Computed values

crystal  space group  system  functional  density of states within about 0.4 eV of the Fermi level [states/eV per atom]  energy relative to the C2 order [meV/atom]
La4PdPt3Si4 (lanthanum palladium platinum silicide)  P1  Cm ordering  DFT-r2SCAN  0.601  0.420